Calculated properties

When Si-Si oxidation in the SiH(SiH3)2-SiH3 silicon cluster model by H2O2(aq) (4 additional explicit water molecules, 1 M etchant, stepwise oxidation) is calculated with ωB97M-V/C-PCM//B3LYP-D4 (remark: this method missed its lab check; no saddle was found, so a constrained structure stands in for it), the ΔG‡(TS1) vs. separated reactants (Si–O formation, 25 °C) is 111.7 kJ/mol.